Li3Co4O4F3 (I4/mmm), -2% isotropic strain within the (001) plane / PBE / max. atomic spin moment ms: 2.429 μ_B / strain energy per atom: 4.880 meV per atom / half-trace of the in-plane stress tensor (compression negative): -0.987 GPa
NiAlF5 (C2/m), +1.6% biaxial strain parallel to (001), zero out-of-plane strain / PBEsol / max. atomic spin moment ms: 1.705 μ_B / half-trace of the in-plane stress tensor (compression negative): 4.266 GPa